Calculated properties

According to transition-state theory with Eckart tunneling on r²SCAN-D4//ωB97X-D3(BJ), the gas-phase protolysis Pt(MeCp)(CH3)Cl2 + HCl → Pt(MeCp)Cl3 + CH4 (remark: the same calculation in ωB97M-V missed its lab check on rates) has a log10 of the high-pressure-limit rate constant (cm³ molecule⁻¹ s⁻¹) at 100 °C of -34.4, a log10 of the high-pressure-limit rate constant (cm³ molecule⁻¹ s⁻¹) at 200 °C of -30.0, a log10 of the high-pressure-limit rate constant (cm³ molecule⁻¹ s⁻¹) at 300 °C of -27.1 and a log10 of the high-pressure-limit rate constant (cm³ molecule⁻¹ s⁻¹) at 400 °C of -25.0.
According to harmonic transition-state theory on optB88-vdW//rev-vdW-DF2, the reaction Hf(N(CH3)2)2Cp(NH)* → Hf(N(CH3)2)2CpN* + H* on Hf/N-terminated HfN(100) (remark: the same calculation in rev-vdW-DF2 missed its lab check on barriers) has a log10(kf/s⁻¹) at 200 °C of -8.8, a log10(kf/s⁻¹) at 300 °C of -4.9, a log10(kf/s⁻¹) at 400 °C of -2.2 and a lg(k_rev/s⁻¹) at 300 °C, site-normalised, unit coverages of -3.9.
According to r²SCAN+rVV10, the reaction Al(CH3)3(g) → Al(CH3)2* + CH3* (dissociative adsorption; Al(CH3)2 goes to the N atom and CH3 to the In atom) at two bonded surface atoms (bare In and bare N) on clean InN (11-20) facet (1.40 nm² simulation cell) has a ZPE shift of the initial-state adsorption energy (before reaction) of 0.09 eV and a ZPE correction to the reaction energy, separated reactants → product of 0.06 eV.
At the DFT (r2SCAN) level, Co substituting for Si at the coincidence interface of tetragonal WSi2(110) with Ti-terminated TiN(111) (one solute atom per 0.71 nm², matched at 4:9 surface cells, rotated by 0.2°, TiN strained by 1.2% and 0.4%) (remark: not checked against measurements; an idealized interface, with no sites tried inside the TiN; may not be fully relaxed; the conductor would break within itself first) shows a bulk-to-surface segregation energy (substitutional in WSi2 to the TiN fracture face, negative when the surface is preferred) of 0.35 eV.
At the hybrid DFT (HSE06) level, O-site C with added H close to the a-HfO2/a-InGaZnO4 interface (6.7 angstroms inside the InGaZnO4 (amorphous) from interface 1) (remark: one site in one model; includes a wider rearrangement of the stack; an unsure charge correction; the passivant doesn't stay bonded at the defect; a nearby site is lower; a lower state of another sort isn't counted; not checked against measurements) shows a binding energy relative to interstitial H 5.8 Å into amorphous InGaZnO4, bound positive, Fermi level at the amorphous InGaZnO4 valence band edge of -1.34 eV and an E_bind (> 0 if bound) relative to interstitial H 5.8 Å into amorphous InGaZnO4, EF at mid-gap (a-InGaZnO4) of -1.34 eV.
According to DFT (r2SCAN), a silicon interstitial defect (Si_i) in C-type Sc2O3 has a Q_Bader(Si), q = +1 of 1.91 e.
According to HSE06 on r²SCAN geometries, an O atom (bonded to 2 In and 2 Zn; to 3 In and 1 Zn without the defect; 3.54 Å from the defect) at interstitial H (charge -1; as a hydroxyl; nearest metals In at 2.5 Å, In at 2.6 Å, In at 2.6 Å, In at 2.8 Å and In at 2.9 Å) in amorphous In-Zn-O with In:Zn = 5:1 (remark: such values missed their lab check; a learned potential made the glass; it may ionize in a larger cell; metals trap two of the electrons, and in HSE06 such forms are almost never as stable as charge +1; the sign means little, as η is near 1) has a NQCC C_Q for ¹⁷O of -3.37 MHz.
At the BEEF-vdW on rescaled rev-vdW-DF2 geometries level, Si/Ti-terminated Ti5Si3(0001) with F in a subsurface interstitial position (F coverage 10.4 atoms/nm² (5 per cell), most weakly bound atom at its most stable subsurface site within 2.15 Å of the surface, the rest staying adsorbed) (remark: the same calculation in rev-vdW-DF2 missed its lab check on pure metals; reference state: metastable, as a structure with one of the layer's atoms under the surface lies lower) shows an energy referenced to fluorine adsorbed on the surface of -1.26 eV.
At the r²SCAN molecular dynamics level, one impact of a neutral 25 eV F atom on single free layer of graphene (target at 0 K, bombarded at normal incidence, line of incidence 1.10 and 1.11 Å from two C atoms in the top surface plane, depth zero at the highest host atom, negative on the vacuum side) (remark: one trajectory, not a mean) shows a distance of the incident particle from the nearest target atom 35.2 fs into the simulation of 1.71 Å, a distance of the incident particle from the nearest target atom 46.2 fs into the simulation of 1.61 Å, a distance of the incident particle from the nearest target atom 68.6 fs into the simulation of 1.45 Å, a distance of the incident particle from the nearest target atom 77.2 fs into the simulation of 1.74 Å, a distance of the incident particle from the nearest target atom 85.9 fs into the simulation of 1.99 Å and a distance of the incident particle from the nearest target atom 104.3 fs into the simulation of 3.20 Å.
According to rev-vdW-DF2, the band of the rock of CH3 bonded to Si (the 3rd highest in wavenumber of 3 such; one mode per cell) at the reacting site after the step SiMe3(NMe2) → SiMe3* + NMe2* on bare (0001) facet of β-phase Si3N4 (slab model with a cell area of 1.5 nm²) (remark: such values missed their lab check in r2SCAN+rVV10; the product may have lower forms) has a harmonic vibrational frequency of 729 cm^-1.
At the r²SCAN+rVV10 level, a shorted capacitor of wurtzite Zn0.67Mg0.33O (0001) between Zr-ended ZrN(111) electrodes (8 cation planes thick, ordered alloy with zigzag chains of the rarer cation, rock-salt ZrN strained to fit the film, single domain) (remark: not checked against measurements; an interface reacted; carriers spilled into the film in r2SCAN+rVV10, so barriers and fields reflect a pinned band edge, not the interface) shows a zero-field Pz of the mid-film structure (layered hexagonal reference) of 79.8 μC cm⁻² and a D (mid-film) of 78.1 μC cm⁻².
According to r²SCAN+rVV10, Zn on Ge's site in Ge4Se3S (space group P-1) (an ordered alloy, on the 2i site with 1 S + 2 Se neighbours at a mean 2.53 Å) has a Q_Bader(Zn), q = 0 of 0.82 e and a Q_Bader(Zn), q = -2 of 0.50 e.
At the r²SCAN+rVV10 level, a cluster of 4 Re atoms on α-cristobalite SiO2(101) terminated by 2.4 OSi(CH3)3 and 2.4 OH groups per square nanometer (remark: this method missed its lab check; reactions weren't searched for, so a lower one may exist) shows a ΔE (surface-bond-breaking vs lowest-energy intact configuration) of -4.94 eV.
According to HSE06 on r²SCAN+rVV10 geometries, Br_S-doped HfS2 (P-3m1) at 2.08% site fraction, 6.2×10²⁰ Br/cm³ (bulk layered structure, periodically repeated neutral impurities, r2SCAN+rVV10 lattice of the pure host, spin-orbit coupling not included) (remark: not checked against measurements) has an EF − EC (undoped host with the same number of electrons in jellium) of 0.116 eV.
According to DFT (r2SCAN), F on O's site in amorphous Ga-Zn oxide (Ga:Zn = 1:1) (at an O site originally bonded to Ga at 1.91 Å, Zn at 1.98 Å, Zn at 2.00 Å, Zn at 2.02 Å) (remark: a learned potential made the glass; not checked against measurements; one site in one model) has a Fermi level, counted upwards from the conduction band minimum, at which the ion takes two electrons and parts into a neutral O vacancy and a distant ion (charge +1) of 0.99 eV.
At the PBEsol ΔSCF on r²SCAN+rVV10 geometries level, a C atom (in C8H20N2Si; bonded to N and 3 C; C-N 1.49 Å, C-C 1.53 Å) of reacted SiH2(NHtBu)2 (split into C8H20N2Si (on Ir) and 2 × H (on Ir)) on pristine iridium (111) substrate (at a coverage of 0.63/nm²) (remark: its lab check passed, but had no case like this; other products may be lower; a charge-transfer final state, so the main line may lie higher) shows a C 1s BE (vs. EF, one-point calibration to experiment) of 285.77 eV.